Calculated properties

optB88-vdW on rev-vdW-DF2 geometries run on bare Pt(111) surface, ordered monolayer of the alkyne C14H26 (R-C≡CH → RCC* + ½ H2, R = dodecyl), molecules packed at 4.28 per nm², 2 to a cell (remark: not checked against measurements) finished: SAM formation energy per molecule vs the unfunctionalized surface and gas-phase precursor (negative if exothermic) = -2.35 eV
BEEF-vdW on rev-vdW-DF2 geometries run on bare Ir(111), ordered monolayer of the phosphonic acid C18H39O3P (R-PO(OH)2 → RPO3H* + ½ H2, R = octadecyl), 3.93 molecules per nm², 1 per cell (remark: not checked against measurements; a thicker slab probably binds a little more strongly) finished: SAM formation energy per molecule vs the unfunctionalized surface and gas-phase precursor (negative if exothermic) = -1.98 eV